TlTiVCl6 in No. 15
functional: r2SCAN+U+rVV10
shortest Ti–Cl bond length: 2.43 Å
shortest V–Cl bond length: 2.48 Å
shortest Tl–Cl bond length: 3.13 Å

CaIn3Bi4 in No. 12
functional: r2SCAN+rVV10
In–In nearest-neighbor distance: 3.32 Å
Bi–Bi nearest-neighbor distance: 3.35 Å
shortest In–Bi bond length: 3.38 Å
shortest Ca–Bi bond length: 3.42 Å

LaGa2Al3 in No. 12
functional: r2SCAN
Ga–Ga nearest-neighbor distance: 2.43 Å
shortest Ga–Al bond length: 2.57 Å
shortest La–Ga bond length: 3.14 Å

Mg2GeTe4 in No. 62
functional: r2SCAN+rVV10
shortest Ge–Te bond length: 2.57 Å
shortest Mg–Te bond length: 2.88 Å

Eu2ZnVO2S2 in No. 156
functional: r2SCAN
shortest Zn–O bond length: 1.89 Å
shortest V–O bond length: 1.92 Å
shortest Eu–O bond length: 2.34 Å
shortest Zn–S bond length: 2.39 Å
shortest V–S bond length: 2.45 Å

KLiMnSe2 in No. 119
functional: r2SCAN
shortest Li–Se bond length: 2.54 Å
shortest Mn–Se bond length: 2.54 Å
shortest K–Se bond length: 3.57 Å

Ti4Nb2Ge3C3 in No. 15
functional: r2SCAN
shortest Ti–C bond length: 2.12 Å
shortest Nb–C bond length: 2.16 Å
shortest Ti–Ge bond length: 2.71 Å

Zr4RhSi in No. 97
functional: r2SCAN
shortest Rh–Si bond length: 2.69 Å
shortest Zr–Rh bond length: 2.82 Å